Task: estimate the r²SCAN result for Cl6K2W (I4/mmm, No. 139).
Answer: ε at σ_max in tension 7 % and ideal tensile strength along ⟨100⟩ 1.16 GPa

Q: What does r²SCAN give for AlNi2O4 (Fd-3m, No. 227)?
A: The ε at σ_max in tension is 20 % and the ideal tensile strength along ⟨100⟩ is 21.4 GPa.

Task: estimate the r²SCAN result for Br6Rb2W (Fm-3m, No. 225).
Answer: ε at σ_max in tension 2 % and ideal tensile strength along ⟨100⟩ 0.111 GPa

Task: estimate the r2SCAN+U result for Ruddlesden–Popper O7Sr3V2.
Answer: ε at σ_max in tension 8 % and ideal tensile strength in the [001] direction 10.0 GPa